crystal, space group, theory, result
PtRh3Se8, C2/m, r²SCAN+rVV10, mean atoms-in-molecules (AIM) basin volume for Pt 17.7 Å3; mean atoms-in-molecules (AIM) basin volume for Rh 15.4 Å3; mean atoms-in-molecules (AIM) basin volume for Se 21.5 Å3
La2IrCu2, C2/m, r2SCAN meta-GGA, worst-axis resistivity scaling figure of merit ρ0 × λ 28.7 ×10⁻¹⁶ Ω m²
CaZnSn, P63mc, r2SCAN meta-GGA, 3d-projected local density of states at the Fermi level per eV per calcium atom 0.10; 3d-projected local density of states at the Fermi level per eV per zinc atom 0.003; 5s-projected local density of states at the Fermi level per eV per tin atom 0.004; 5p-projected local density of states at the Fermi level per eV per tin atom 0.082
Cs2Au2UTe4, C2/m, r²SCAN+rVV10, mean atoms-in-molecules (AIM) basin volume for Cs 39.1 Å3; mean atoms-in-molecules (AIM) basin volume for Au 29.0 Å3; mean atoms-in-molecules (AIM) basin volume for U 22.0 Å3; mean atoms-in-molecules (AIM) basin volume for Te 42.9 Å3